When the loss of one I atom from adsorbed CH₃CH₂I to the Ru(0001) surface, leaving C₂H₅* and I*, at a CH₂CHCH₂ precoverage of 2.9 per nm² (1.02 nm² cell) is calculated with harmonic transition-state theory on rev-vdW-DF2 (remark: this method missed its lab check on clean surfaces' barriers; the program warned about an electronic state), the log10(k1/s⁻¹), forward step, T = 200 °C is 11.1, the log10(k1/s⁻¹), forward step, T = 300 °C is 11.5, the log10(k1/s⁻¹), forward step, T = 400 °C is 11.7 and the base-10 logarithm of the per-site reverse rate constant in s⁻¹ at 300 °C and unit coverages is -2.1.
When the reaction Rh(acac)* → Rh(CH3C(O)CHC(CH2)O)* + H* on Rh(100) (acac: acetylacetonate) is calculated with harmonic transition-state theory on optB88-vdW//rev-vdW-DF2 (remark: the same calculation in rev-vdW-DF2 missed its lab check on barriers), the log10(k1/s⁻¹), forward step, T = 200 °C is 10.5, the log10(k1/s⁻¹), forward step, T = 300 °C is 10.9, the log10(k1/s⁻¹), forward step, T = 400 °C is 11.2 and the base-10 logarithm of the per-site reverse rate constant in s⁻¹ at 300 °C and unit coverages is 7.2.
We ran harmonic transition-state theory on RPBE//rev-vdW-DF2 on the reaction Ir(CH2CHCHCH2)(Cp)* → Ir(CH2CHCCH2)(Cp)* + H* on Ir(111) precovered with 5.6 CO per nm² (1.61 nm² cell) (remark: the barrier may be too low, as DFT didn't follow the whole path; the saddle is mainly another motion than the bond's breaking; may be too fast, as any rise to the separated fragments isn't counted; the reactant is unbound in this method, so this means little) and found that its log10(k1/s⁻¹), forward step, T = 200 °C is 7.3, its log10(k1/s⁻¹), forward step, T = 300 °C is 8.3 and its log10(k1/s⁻¹), forward step, T = 400 °C is 9.0.